Computed values

aqueous [Pd(C$_{3}$H$_{3}$O$_{4}$)(H$_{2}$O)$_{3}$]⁺ ion, square planar, singlet, ligand bound by 1 carboxyl O, protonated at carboxyl O; ligand, in any protonation state: malonate by ωB97M-V/SMD//B3LYP-D4 with no outer waters => Wiberg bond index between Pd and the carboxyl O of the ligand 0.41, lowest Pd–OH2 Wiberg bond index 0.29, max. WBI(Pd–OH2) 0.35